Computed values

HSE06 hybrid DFT run on BaInP [Pnma], (100) surface, 7.6 Å film finished: calculated band gap = 0.00 eV
HSE06 hybrid DFT run on GaAlAs2 [P-3m1], (11-20) surface, 11.2 Å film (remark: doubtful: it includes the strain energy of another functional's geometry) finished: surface formation energy = 0.34 J m⁻²
GGA-PBEsol run on Rh4MnHf5 [P4/mmm], (1 1 0) facet, 4.5 Å film finished: surface formation energy = 1.83 J m⁻²
GW (G₀W₀@r2SCAN) run on NaCl-type potassium bromide, (0 0 1) facet, 13.1 Å film (remark: doubtful) finished: calculated band gap = 7.47 eV [measured: bulk KBr (Fm-3m): band gap 7.5 eV]